{"compound": "non-crystalline InGaZnO4", "system": "Ga atom (bonded to 4 O; 3.73 Å from the defect) at an O vacancy holding two H (charge +2; as one H on metal and a hydroxyl; the missing O was bonded to 1 In and 2 Ga; nearest metals Ga at 1.9 Å, Ga at 2.1 Å, In at 2.3 Å, Zn at 2.9 Å and Zn at 3.1 Å)", "method": "r2SCAN", "remark": "such values missed their lab check; a learned potential made the glass; includes a lasting rearrangement of the glass; the sign means little, as η is near 1", "nuclear quadrupole coupling constant C_Q of ⁷¹Ga [MHz]": -6.8, "η (EFG)": 0.90}